First-principles data

A neutral Al-on-La antisite in LaIr2Al3 in Cmcm (24-atom cell, from the pure elements) was studied in PBEsol, where its defect formation enthalpy ΔHf equals 2.34 eV.